According to r²SCAN+rVV10, amorphous Al54Hf46 oxynitride with 14% N (remark: a learned potential made the glass) has a mass per unit volume of 6.670 g/cm³, a Young's modulus of 164.706 GPa, an average cation coordination number of 5.300, a mean nearest-neighbour bond distance of 1.982 angstrom and an E_form of -3.161 eV per atom.
According to r²SCAN+rVV10, a-Hf₀.₅₈Zr₀.₄₂O₂ (remark: a learned potential made the glass) has a volumetric mass density of 7.75 g/cm³.